Calculated properties

compound	case	functional	remark	harmonic free energy of adsorption at 10 Pa (200 °C) [eV]	harmonic free energy of adsorption at 10 Pa (300 °C) [eV]	harmonic free energy of adsorption at 10 Pa (400 °C) [eV]
MoOCl2 adsorbate on Mo(111)	-	r2SCAN+rVV10//rev-vdW-DF2	the same calculation in rev-vdW-DF2 missed its lab check on binding energies	-5.38	-5.08	-4.78
RhI3 adsorbed on Al/Rh-terminated RhAl(110)	-	RPBE//rev-vdW-DF2	the same calculation in rev-vdW-DF2 missed its lab check on binding energies; some starts fell apart, so it may be short-lived	-2.92	-2.63	-2.34
CHCOH adsorbate on Ru(10-15)	-	optB88-vdW//rev-vdW-DF2	the same calculation in rev-vdW-DF2 missed its lab check on binding energies	-2.32	-2.05	-1.77
Al(C2H5)3 surface species on an Al3Ta(110) slab with aluminum termination	-	optB88-vdW//rev-vdW-DF2	the same calculation in rev-vdW-DF2 missed its lab check on binding energies; some starts fell apart, so it may be short-lived	0.09	0.40	0.69
C6H6 on the Ru/Si-terminated CsCl-type RuSi(110) surface	-	rev-vdW-DF2	this method missed its lab check on binding energies	0.51	0.76	1.01
MoOBr4 adsorbed on Mo/Si-terminated tetragonal MoSi2(110)	-	r2SCAN+rVV10//rev-vdW-DF2	the same calculation in rev-vdW-DF2 missed its lab check on binding energies	-4.38	-4.10	-3.82
SiCl2F2 adsorbed on Ni/Si-terminated NiSi(111)	-	rev-vdW-DF2	this method missed its lab check on binding energies	0.86	1.10	1.33
TiCl3/C54-TiSi2(131) (Si/Ti-terminated, axis convention a < b < c)	-	RPBE//rev-vdW-DF2	the same calculation in rev-vdW-DF2 missed its lab check on binding energies	-1.75	-1.48	-1.20
CH3C(CH2)NC(CH3)NCCH2 adsorbed on Ni-terminated δ-Ni2Si(100) (axes b < a < c)	-	r2SCAN+rVV10//rev-vdW-DF2	the same calculation in rev-vdW-DF2 missed its lab check on binding energies	-2.32	-1.96	-1.61
vtms adsorbed on Cu(111)	vtms: vinyltrimethylsilane, SiC5H12	optB88-vdW//rev-vdW-DF2	the same calculation in rev-vdW-DF2 missed its lab check on binding energies	0.64	0.91	1.17
CH4 surface species on an Al3Ti(110) slab with aluminum termination	-	optB88-vdW//rev-vdW-DF2	the same calculation in rev-vdW-DF2 missed its lab check on binding energies	0.65	0.80	0.95
HCN adsorbate on Ni(111)	-	rev-vdW-DF2	this method missed its lab check on binding energies	-0.47	-0.22	0.03